Simulation summary

| crystal | space group | system | functional | remark | defect formation enthalpy ΔHf [eV] |
|---|---|---|---|---|---|
| AlCu2InO4 | P-3m1 | neutral Al_In, 32-atom supercell, referenced to the pure elements | PBE | doubtful: it includes the strain energy of another functional's geometry | -4.51 |